Computed values

With r2SCAN + T-matrix and Boltzmann transport, we obtain for a lanthanum dopant on an indium site (La_In) in bixbyite In2O3 (C2-symmetric In site, neutral) (remark: this method missed its lab check) a defect density required to reduce the lattice thermal conductivity by 10% at 300 K of 7.4e+19 cm⁻³.

Calculations on a sulfur dopant on a phosphorus site (S_P) in cubic AlP (charge +1, no free-carrier scattering) with PBEsol (partly with r2SCAN force constants) + T-matrix and Boltzmann transport (remark: the same calculation in r2SCAN missed its lab check on dopants that give free carriers; the defect's scattering is probably a little low) yield a defect density required to reduce the lattice thermal conductivity by 10% at 300 K of 2.1e+20 cm⁻³.

With HSE06 (partly with r2SCAN force constants) + T-matrix and Boltzmann transport, we obtain for an interstitial iron atom (Fe_i) in c-BAs (neutral, 2 unpaired electrons) (remark: the same calculation in r2SCAN missed its lab check; leaves out scattering by the defect's spin or reorientation; from a small supercell, whose images affect the defect strongly) a defect density required to reduce the lattice thermal conductivity by 10% at 300 K of 3.2e+17 cm⁻³ and a defect density required to reduce the lattice thermal conductivity by 50% at 300 K of 3.6e+18 cm⁻³.

With PBEsol (partly with r2SCAN force constants) + T-matrix and Boltzmann transport, we obtain for Ti on Ga's site in beta-Ga2O3 in C2/m (octahedral Ga site, charge +1, no free-carrier scattering, averaged over directions) (remark: the same calculation in r2SCAN missed its lab check on dopants that give free carriers; the defect's scattering is probably a little low; the change in the bonds probably reaches beyond the atoms calculated) a defect density required to reduce the lattice thermal conductivity by 10% at 300 K of 2.6e+20 cm⁻³.

With HSE06 (partly with r2SCAN force constants) + T-matrix and Boltzmann transport, we obtain for a cadmium dopant on a silicon site (Cd_Si) in 4H-SiC (4H polytype, hexagonal (h) Si site, charge -2, no free-carrier scattering, averaged over directions) (remark: the same calculation in r2SCAN missed its lab check on dopants that give free carriers; the defect's scattering is probably a little low; from a small supercell, whose images affect the defect strongly) a defect density required to reduce the lattice thermal conductivity by 10% at 300 K of 1e+18 cm⁻³ and a defect density required to reduce the lattice thermal conductivity by 50% at 300 K of 4e+19 cm⁻³.

Calculations on a boron dopant on an indium site (B_In) in zincblende InP (neutral) with PBEsol (partly with r2SCAN force constants) + T-matrix and Boltzmann transport (remark: the same calculation in r2SCAN missed its lab check) yield a defect density required to reduce the lattice thermal conductivity by 10% at 300 K of 4.7e+18 cm⁻³ and a defect density required to reduce the lattice thermal conductivity by 50% at 300 K of 6.7e+19 cm⁻³.

Calculations on a bromine dopant on a nitrogen site (Br_N) in hexagonal GaN (charge +2, no free-carrier scattering, averaged over directions) with PBEsol (partly with r2SCAN force constants) + T-matrix and Boltzmann transport (remark: the same calculation in r2SCAN missed its lab check on dopants that give free carriers; the defect's scattering is probably a little low) yield a defect density required to reduce the lattice thermal conductivity by 10% at 300 K of 3.8e+18 cm⁻³ and a defect density required to reduce the lattice thermal conductivity by 50% at 300 K of 5.9e+19 cm⁻³.

With HSE06 (partly with r2SCAN force constants) + T-matrix and Boltzmann transport, we obtain for a hydrogen dopant on an arsenic site (H_As) in zincblende GaAs in F-43m, #216 (charge +2, H relaxed off the site, no free-carrier scattering) (remark: the same calculation in r2SCAN missed its lab check on dopants that give free carriers; the defect's scattering is probably a little low; rough, as an atom is too loosely held to be harmonic) a defect density required to reduce the lattice thermal conductivity by 10% at 300 K of 2.4e+18 cm⁻³ and a defect density required to reduce the lattice thermal conductivity by 50% at 300 K of 3.5e+19 cm⁻³.

With PBEsol (partly with r2SCAN force constants) + T-matrix and Boltzmann transport, we obtain for a calcium dopant on a zinc site (Ca_Zn) in ZnInGaO4 in R3m, #160 (ordered model, neutral, averaged over directions) (remark: the same calculation in r2SCAN missed its lab check; the real, disordered material conducts heat much less well) a defect density required to reduce the lattice thermal conductivity by 10% at 300 K of 1.1e+20 cm⁻³.

With r2SCAN + T-matrix and Boltzmann transport, we obtain for a tin dopant on an aluminum site (Sn_Al) in sapphire (Al2O3) (charge -1, no free-carrier scattering, averaged over directions) (remark: this method missed its lab check on dopants that give free carriers; the defect's scattering is probably a little low; may not be converged in the phonon mesh) a defect density required to reduce the lattice thermal conductivity by 10% at 300 K of 1.5e+19 cm⁻³ and a defect density required to reduce the lattice thermal conductivity by 50% at 300 K of 2.7e+20 cm⁻³.

Calculations on an interstitial silicon atom (Si_i) in c-BN (neutral) with HSE06 (partly with r2SCAN force constants) + T-matrix and Boltzmann transport (remark: the same calculation in r2SCAN missed its lab check; from a small supercell, whose images affect the defect strongly) yield a defect density required to reduce the lattice thermal conductivity by 10% at 300 K of 2e+18 cm⁻³ and a defect density required to reduce the lattice thermal conductivity by 50% at 300 K of 2.7e+19 cm⁻³.

With r2SCAN + T-matrix and Boltzmann transport, we obtain for a hydrogen dopant on a nitrogen site (H_N) in β-Si3N4 (2c (on the threefold axis) N site, charge +2, no free-carrier scattering, averaged over directions) (remark: this method missed its lab check on dopants that give free carriers; the defect's scattering is probably a little low; this method makes the pure crystal's conductivity far too high; a defect's relative effect may be much too large; rough, as a distortion around the defect is nearly unstable) a defect density required to reduce the lattice thermal conductivity by 10% at 300 K of 6e+18 cm⁻³ and a defect density required to reduce the lattice thermal conductivity by 50% at 300 K of 9.3e+19 cm⁻³.

With r2SCAN + T-matrix and Boltzmann transport, we obtain for a chlorine substitutional (Cl_C) in cubic diamond (C) (charge -1, 2 unpaired electrons, no free-carrier scattering) (remark: this method missed its lab check on dopants that give free carriers; leaves out scattering by the defect's spin or reorientation) a defect density required to reduce the lattice thermal conductivity by 10% at 300 K of 1.3e+18 cm⁻³ and a defect density required to reduce the lattice thermal conductivity by 50% at 300 K of 1.9e+19 cm⁻³.

Calculations on an interstitial magnesium atom (Mg_i) in α-Ge (charge +2, no free-carrier scattering) with r2SCAN + T-matrix and Boltzmann transport (remark: this method missed its lab check on dopants that give free carriers) yield a defect density required to reduce the lattice thermal conductivity by 10% at 300 K of 3.6e+19 cm⁻³.

With HSE06 (partly with r2SCAN force constants) + T-matrix and Boltzmann transport, we obtain for an interstitial nickel atom (Ni_i) in zincblende Ge0.5Si0.5 (ordered model, neutral) (remark: the same calculation in r2SCAN missed its lab check; the real, disordered material conducts heat much less well; rough, as an atom is too loosely held to be harmonic) a defect density required to reduce the lattice thermal conductivity by 10% at 300 K of 5.1e+18 cm⁻³ and a defect density required to reduce the lattice thermal conductivity by 50% at 300 K of 7.3e+19 cm⁻³.

With HSE06 (partly with r2SCAN force constants) + T-matrix and Boltzmann transport, we obtain for Mn on Si's site in diamond cubic Si in Fd-3m (neutral, 3 unpaired electrons) (remark: the same calculation in r2SCAN missed its lab check; leaves out scattering by the defect's spin or reorientation; rough, as its electronic state depends on the k-points) a defect density required to reduce the lattice thermal conductivity by 10% at 300 K of 6.8e+17 cm⁻³ and a defect density required to reduce the lattice thermal conductivity by 50% at 300 K of 2.1e+19 cm⁻³.